Pt3S8 (space group R-3, #148); LAK; calculated band gap 0.00 eV
In3Ga4P4As3 (space group R3m, #160), using the In3Al4P4As3 cell parameters; HSE12s; calculated smallest valence-to-conduction band gap at the same k-point 0.863 eV
ordered In0.5Al0.5P (space group P-4m2, #115), at 1 GPa; GFN1-xTB (tight binding); lowest Γ-point phonon frequency excluding acoustic modes (imaginary reported as negative) 51.38 cm⁻¹
Y2In2Se5S (space group Cm), -4.5% uniaxial strain along [001], other dimensions held; r2SCAN+D3(BJ)-ATM; strain-induced change in total energy 15.04 meV/atom; axial stress under uniaxial loading (tensile positive) -3.869 GPa